Q: What does r2SCAN give for a Ga atom (bonded to 5 O at 1.85 to 2.07 Å) in Ga$_{2}$O$_{3}$ with an amorphous structure (defect-free quenched configuration #6) (remark: such values missed their lab check; a learned potential made the glass)?
A: The ⁷¹Ga NMR quadrupolar coupling parameter C_Q is -19.7 MHz and the η$_{Q}$ is 0.53.

Q: What does ωB97M-V//r2SCAN+rVV10 give for CH4 adsorbed on fluorinated α-Al2O3(1-102), with 8.2 terminal F and 8.2 bridging F per nm² (coverage 0.82 per nm², intact) (remark: not checked against measurements; the surface is metastable, as it has a lower form)?
A: The adsorption energy (negative if bound) is -0.13 eV.